Calculated properties

## AgPuBr5 [C2/c, #15]
r²SCAN+rVV10 results
hole effective mass at 4° from the c axis: 6.8 m₀
b-axis hole mass mh,b: 13 m₀
hole eff. mass (4° from bc-plane normal): 14 m₀

## FrH2AsO4 [Fdd2, #43]
r²SCAN results
⟨V_Bader⟩(Fr): 42.3 Å^3
⟨V_Bader⟩(H): 1.4 Å^3
⟨V_Bader⟩(As): 8.4 Å^3
⟨V_Bader⟩(O): 18.9 Å^3

## Na2Tl3Br5 [C2/m, #12]
HSE06 results
computed direct band gap: 3.43 eV
computed E_gap with SO coupling: 2.95 eV
computed minimum vertical band gap in the presence of SOC: 3.20 eV

## LiInMo2O8 [C2/c]
r²SCAN results
mean net atomic charge of Li from Bader analysis: 0.92 e
mean net atomic charge of In from Bader analysis: 2.04 e
mean net atomic charge of Mo from Bader analysis: 2.83 e
mean net atomic charge of O from Bader analysis: -1.08 e

## Li2Pt(OH)6 [P2_1/c, #14]
r²SCAN results
volume: 8.1 Å³/atom

## Ca3NpHf2N6 [C2/m, #12]
r²SCAN results
Np 6d orbital occupancy per atom: 1.8
barycentre of the filled part of the Np 6d band referenced to the Fermi energy: -3.91 eV
Np 5f orbital occupancy per atom: 3.8
barycentre of the filled part of the Np 5f band referenced to the Fermi energy: -1.31 eV
Hf 5d orbital occupancy per atom: 2.0
barycentre of the filled part of the Hf 5d band referenced to the Fermi energy: -3.98 eV

## Sc6MgSn [P4/mmm, #123]
r²SCAN results
bare plasma frequency ωpl: 2.68 eV
√⟨v_F²⟩: 3.02 ×10⁵ m/s
product of electrical resistivity ρ and carrier mean free path λ: 22.1 ×10⁻¹⁶ Ω m²
minimum plasma frequency: 2.36 eV
largest principal value of ωp: 2.83 eV
ρλ product along the best axis: 19.9 ×10⁻¹⁶ Ω m²

## BaSO4 [P2_1/c, #14]
r²SCAN results
electron effective mass m*: 0.50 m₀

## LiZnP3O9 [P2_12_12_1, #19]
r²SCAN results
G-modulus: 45.3 GPa
modulus of elasticity in tension: 116 GPa
Poisson's ratio ν: 0.28
mass density: 3.34 g/cm^3
B: 85.8 GPa
universal anisotropy index A^U: 0.25

## Fr2RbZrOF5 [I4mm]
r²SCAN results
Vzz(Zr): -10.7 ×10²¹ V/m²
asymmetry parameter η of the Zr EFG tensor: 0.00
magnitude of CQ(Zr): 45.4 MHz
highest ν_NQR(Zr): 13.6 MHz
Vzz(O): -4.79 ×10²¹ V/m²
asymmetry parameter η of the O EFG tensor: 0.00

## Ca6Ni2Bi [Immm]
r²SCAN results
resistivity × MFP, worst axis: 54.7 ×10⁻¹⁶ Ω m²

## Sr2AgWO6 [C2/m, #12]
r²SCAN results
volume: 13.8 Å³/atom

## Y3HfP4 [Cmmm]
r²SCAN results
G-modulus: 74.0 GPa
modulus of elasticity in tension: 180 GPa
Poisson's ratio ν: 0.21
mass density: 5.53 g/cm^3
B: 104 GPa
universal anisotropy index A^U: 0.47

## PdSnS3 [C2/m, #12]
r²SCAN+rVV10 results
ΔE(VB1–VB2): 0.24 eV

## Ba2GeAsP [P2_1/m, #11]
r²SCAN+rVV10 results
magnitude of CQ(As): 157 MHz
highest ν_NQR(As): 81.5 MHz
Vzz(P): 10.2 ×10²¹ V/m²
asymmetry parameter η of the P EFG tensor: 0.13

## ZnSb4(NH3)6S7 [P-1, #2]
r²SCAN+rVV10 results
computed direct band gap: 2.14 eV
computed E_gap with SO coupling: 2.01 eV